Computed values

Formula  Symmetry  Method  E_form [eV per atom]
TaMnCa2O6  P2_1/m  DFT (r2SCAN)  -3.1
Mg2Cd2Zn4Te5Se3  Pm  PET-OMat-S+D3(BJ) (machine-learned potential)  -0.6